First-principles data

| formula | symmetry | case | method | remark | result |
|---|---|---|---|---|---|
| BiCuSCl2 | Cmcm | electrons | r2SCAN + SOC | The undoped crystal's own electrons and holes change the coefficient by 10 μV/K or more up to 10¹⁹ per cm³ at 600 K and up to 10²⁰ at 900 K, and the second set's often at heavier doping and lower temperature too. Those values hang on the gap, and on giving electrons and holes the same relaxation time. r2SCAN usually makes a gap too narrow. HSE06 gives these bands a gap of 1.26 eV | thermopower S with 1e+18 carriers/cm³ at 900 K -137 μV K⁻¹; thermopower S with 1e+19 carriers/cm³ at 900 K -174 μV K⁻¹; thermopower S with 1e+20 carriers/cm³ at 900 K -247 μV K⁻¹; thermopower S with 1e+21 carriers/cm³ at 900 K -98 μV K⁻¹ |
| BaGa2Te4 | Cccm | - | r2SCAN + SOC | The undoped crystal's own electrons and holes change the coefficient by 10 μV/K or more up to 10¹⁸ per cm³ at 600 K and up to 10¹⁹ at 900 K, and the second set's often at heavier doping and lower temperature too. Those values, of which some even have their sign reversed, hang on the gap, and on giving electrons and holes the same relaxation time. r2SCAN usually makes a gap too narrow. HSE06 gives these bands a gap of 0.95 eV | intrinsic Seebeck coefficient at 300 K with DOS scattering -1013 μV K⁻¹; intrinsic Seebeck coefficient at 600 K with DOS scattering -532 μV K⁻¹; intrinsic Seebeck coefficient at 900 K with DOS scattering -368 μV K⁻¹ |
| Ba2Ca(BO3)2 | C2/m, No. 12 | - | DFT (r2SCAN) | - | frequency of the strongest Raman-active phonon 79 cm^-1; area percentage of the strongest Raman peak 29; Raman scattering efficiency of the most intense mode 45 ×10⁻⁹ per cm per sr; combined scattering efficiency of all Raman-active modes 150 ×10⁻⁹ per cm per sr; average electronic permittivity ε_el 3.22 |
| PrTeCl | P4/nmm | electrons | r2SCAN + SOC | The undoped crystal's own electrons and holes change the coefficient by 10 μV/K or more up to 10¹⁸ per cm³ at 600 K and up to 10¹⁹ at 900 K, and the second set's often at heavier doping and lower temperature too. Those values hang on the gap, and on giving electrons and holes the same relaxation time. r2SCAN usually makes a gap too narrow. In the DFT code and without spin-orbit coupling, HSE06 gives these bands a gap of 1.01 eV | thermopower S with 1e+18 carriers/cm³ at 300 K -382 μV K⁻¹; thermopower S with 1e+19 carriers/cm³ at 300 K -193 μV K⁻¹; thermopower S with 1e+20 carriers/cm³ at 300 K -58 μV K⁻¹ |
| ordered Mg0.8Zn0.2O | C2/m, No. 12 | - | DFT (r2SCAN) | - | r.m.s. amplitude of vibration of magnesium parallel to the a axis at 298 K 0.064 Å; rms vibrational amplitude of Mg in the b direction at 298 K 0.064 Å; rms thermal displacement of Mg atoms parallel to c at 298 K 0.064 Å; r.m.s. amplitude of vibration of zinc parallel to the a axis at 298 K 0.068 Å; rms vibrational amplitude of Zn in the b direction at 298 K 0.070 Å; rms thermal displacement of Zn atoms parallel to c at 298 K 0.068 Å |
| takedaite (Ca3(BO3)2) | - | - | DFT (r2SCAN) | - | Fröhlich effective mass for holes 2.1 m_0; Frohlich mass (electron) 0.54 m_0 |
| rock-salt SrO | - | free holes | PBEsol on HSE06 bands + SOC | The power factor isn't converged with the carriers' mesh of wavevectors | maximum phonon energy 58 meV |
| TiW3 | P4/mmm, No. 123 | - | DFT (r2SCAN) | - | Eliashberg coupling constant λ 0.48; partial λ of the lowest three phonon branches relative to λ_tot 41 %; critical temperature for superconductivity 0.91 K; anisotropic superconducting transition temperature 1.0 K; critical temperature T_c estimated with McMillan's equation 1.1 K; critical temperature T_c estimated with the Allen–Dynes equation 1.1 K |